DFT (PBEsol) predicts that the N_O defect in BaSrNb2O6 (space group I4/mmm, tetragonal) (1-in-18 replacement) has a density of states within about 0.4 eV of the Fermi level of 0.222 states/eV per atom. revPBE gives the (100) surface of Pd2Ni5 (space group C2/m) (4.2 Å film) a calculated band gap of 0.0 eV. DFT (PBE) gives the (10-10) face of NiPt (space group R-3m, rhombohedral) (thickness t = 5.5 Å) a surface energy of 1.9 J/m². HSE06@PBE gives SnPtS4 (space group C2/m, monoclinic) a calculated smallest direct gap of 1.977 eV.